Task: estimate the DFT-HSE06 result for lithium arsenide (space group Immm).
Answer: calculated band gap 1.8 eV

Task: estimate the EAM (force field) result for a (110) slab of Fe$_{4}$Pt (space group I4/m) (4.6 Å film).
Answer: γ$_{surf}$ 2.2 J/m²

Task: estimate the rev-vdW-DF2 result for TlAgAlF$_{5}$ (space group Imm2).
Answer: calculated band gap 3.4 eV

Q: What does DFT-r2SCAN give for FeNi$_{5}$ (space group P4/mmm)?
A: The N(E) within ~0.2 eV of E$_{F}$ is 0.948 states/eV per atom, the spin polarization near the Fermi level is -72.42 % and the highest spin magnetic moment among all atomic sites is 2.966 Bohr magnetons.

Q: What does HSE12 give for YIr$_{2}$ (space group P6$_{3}$/mmc)?
A: The N(E) within ~0.4 eV of E$_{F}$ is 0.341 states/eV per atom.

Q: What does DFT (LDA) give for Al$_\text{Si}$ (site 4 of 4) in Ti$_{3}$Si$_{4}$C$_{7}$ (space group R3m) (25% Al) (remark: doubtful)?
A: The total spin moment m$_{s}$ of the cell is 0.087 Bohr magnetons and the highest spin magnetic moment among all atomic sites is 0.061 Bohr magnetons.

Q: What does revM06 give for Pb$_\text{Cu}$ in NaCuMnSe$_{2}$ (space group Cm) (1 in 6)?
A: The calculated width of the largest electronic gap close to E$_{F}$ is 2.670 eV, the calculated E$_{LUMO}$ − E$_{HOMO}$ is 2.670 eV, the total spin moment m$_{s}$ of the cell is 1 Bohr magnetons and the highest spin magnetic moment among all atomic sites is 4.507 Bohr magnetons.

Task: estimate the DFT (LDA) result for As$_\text{Si}$ (next to 6 Mo, 3 Si and 1 Ti) in Ti$_{2}$Mo$_{4}$Si$_{5}$ (space group C2/c) (1 in 20).
Answer: N(E) within ~0.4 eV of E$_{F}$ 0.651 states/eV per atom

Task: estimate the DFT-PBEsol result for Ti$_{3}$Cu$_{2}$Ga (space group P4/mmm).
Answer: bulk modulus 138 GPa

Q: What does BEEF-vdW give for the (100) surface of PdAl3 (space group Pnma) (10.1 Å film) (remark: doubtful: the cells may differ in a second way, such as a distortion that only some of them made, so their differences needn't come from the stated change)?
A: The N(E) within ~0.2 eV of E$_{F}$ is 0.335 states/eV per atom.

Task: estimate the DFT-r2SCAN result for a (100) slab of Ag$_{5}$Se$_{2}$S (space group Imm2) (6.6 Å film) (remark: doubtful: the cells may differ in a second way, such as a distortion that only some of them made, so their differences needn't come from the stated change).
Answer: work function 5.6 eV

Q: What does DFT-r2SCAN give for Co$_\text{Mn}$ in Zr$_{2}$TiMnS$_{6}$ (space group R3) (1 in 4) (remark: doubtful)?
A: The N(E) within ~0.4 eV of E$_{F}$ is 0.382 states/eV per atom, the spin polarization near the Fermi level is -20.73 %, the total spin moment m$_{s}$ of the cell is 15.44 Bohr magnetons and the highest spin magnetic moment among all atomic sites is 4.098 Bohr magnetons.

Task: estimate the DFT (LDA) result for Sb$_\text{P}$ in CsRbCd$_{2}$P$_{2}$ (space group P$\bar{3}$m1) (1 in 8) (remark: doubtful: it includes the strain energy of another functional's geometry).
Answer: ΔE$_{sub}$ 0.0 eV

Q: What does DFT-PBEsol give for CsRbNiCl$_{5}$ (space group Imm2)?
A: The heat of formation is -1.3 eV atom⁻¹.

Q: What does r2SCAN+SOC give for a (100) slab of CaCu$_{2}$GaGe (space group Imm2) (12.0 Å film)?
A: The N(E) within ~0.2 eV of E$_{F}$ is 0.315 states/eV per atom.

Task: estimate the DFT-HSE06 result for a (100) slab of Zr$_{2}$RhAu$_{6}$ (space group C2/m) (12.0 Å film).
Answer: calculated band gap 0.0 eV